Simulation summary

## monoclinic ordered Hf0.25Zr0.5Ti0.25O2 in P2_1
r²SCAN+rVV10 results
volume per atom: 11 A^3/atom